Calculated properties

trigonal HfNbCGe (P-3m1) by DFT-r2SCAN -> V/N 15.0 Å³/atom
tetragonal CaCo₂Sn₂ (I4/mmm) by DFT-r2SCAN -> V/N 19.7 Å³/atom